Calculated properties

Ru self-diffusion along the (21-31) twin boundary in hcp Ru
functional: RPBE
remark: the same calculation in r2SCAN missed its lab check
energy required to form a Ru vacancy: 1.31 eV
SIA formation energy of Ru: 1.60 eV